the reaction C6H6* → cyclo[CCHCHCHCHCH]* + H* on Si-terminated TiSi(210) (axes b < c < a) | r²SCAN+rVV10//rev-vdW-DF2 (remark: the same calculation in rev-vdW-DF2 missed its lab check) | activation barrier from the adsorbed reactant: 1.24 eV | energy of the transition state relative to the gas-phase reactant: 0.56 eV
single Co atom on free-standing monolayer 1H-WSe<sub>2</sub> with a V_WSe3 vacancy complex (one W and three neighbouring Se, cut from the upper face), adsorbed from above, 77-atom sheet supercell | r²SCAN+rVV10 | highest filled level relative to the vacuum (on the atom's side): -5.03 eV | lowest empty level relative to the vacuum (on the atom's side): -4.35 eV
gaseous Ge(SiMe3)Cl3, name: trichloro(trimethylsilyl)germane | ωB97X-D3(BJ) | Ge-Si distance: 2.369 Å | Ge-Cl distance (center to ligand): 2.147 Å | Cl-Ge-Cl angle: 106 degrees | Cl-Ge-Si angle: 113 degrees
decomposition of surface-bound Co(CH<sub>2</sub>CHCH) to Co* and CH<sub>2</sub>CHCH* on Si-terminated CoSi<sub>2</sub> (111) | RPBE//rev-vdW-DF2 (remark: the barrier may be too low, as DFT didn't follow the whole path) | activation barrier from the adsorbed reactant: 0.63 eV
reduced-density amorphous InGaZnO<sub>4</sub> (ρ = 4.75 g cm⁻³), O atom (bonded to 1 In and 2 Zn; 2.81 Å from the defect) at an O vacancy (charge +2; the missing O was bonded to 3 In; nearest metals In at 2.4 Å, In at 2.6 Å, In at 2.9 Å, Zn at 3.1 Å and In at 4.0 Å) | DFT (r2SCAN) (remark: not checked against measurements; a learned potential made the glass; without the cell's charged background, about 0.2 eV higher per unit of positive charge; with the core hole its sign may differ) | initial-state O 1s binding-energy shift (relative to its element's mean in the defect-free film): 0.42 eV | initial-state O 1s binding-energy shift (relative to the same atom without the defect): 0.66 eV
Ni<sub>3</sub>Si (Pm-3m, cubic) | TASK (remark: not checked against measurements) | product ρλ of resistivity and mean free path (constant mean free path): 25.6 ×10⁻¹⁶ Ω m²
[InF<sub>3</sub>(H<sub>2</sub>O)<sub>4</sub>]⁰(aq), pentagonal bipyramidal, S = 0 | B3LYP-D4/C-PCM with no outer waters | highest harmonic wavenumber: 3821 cm-1
bare Pt(111), full inhibitor layer of butanethiol (bound by BuSH → C4H9S* + ½ H2), 1.67 nm² cell, 5.4 molecules per nm² | r²SCAN+rVV10 (remark: this method missed its lab check on layers' densities and losses) | mean reaction energy per molecule: -1.69 eV | reaction energy of putting back the most weakly held molecule: -1.17 eV
Si(100)-(2×1), with one H on each dimer atom, etch step (*Si)2(*SiH)SiBr + HBr(g) → (*Si)2SiBr2 + *SiH2 (HBr breaking the Si-Si dimer bond), 1.18 nm² cell | HSE06-D3(BJ)//r²SCAN+rVV10 (remark: not checked against measurements) | reaction energy (from the separated reactants to the product): -0.68 eV
amorphous HfO<sub>2</sub> with 6.7 OH groups/nm², O atom (bonded to C and Si; O-C 1.41 Å, O-Si 1.68 Å) of intact adsorbed Si(OEt)4, θ = 0.84 nm⁻² | r²SCAN on r²SCAN+rVV10 geometries (remark: one small patch, and a learned potential made the glass; a bond of the surface opens) | Bader charge of O (ground state): -1.37 e | Bader charge of O (with the core hole, counting its charge): -0.78 e | adsorbate's gain of Bader electrons with the core hole (which overstates the charge transfer): 0.11
2H-WS<sub>2</sub>, gold in an interstitial position | r²SCAN+rVV10 with HSE06 band edges (remark: a lower state may be missing) | highest stable charge: 1 e | lowest stable charge: -1 e
gas-phase reaction Al(CH3CH(CH2)CH3)2Cp → Al(CH3CH(CH2)CH3)(CH3CHCH2)Cp + CH3 | r²SCAN-D4//PBE0-D3(BJ) (remark: not checked against measurements) | reaction enthalpy at 298 K: 292.0 kJ/mol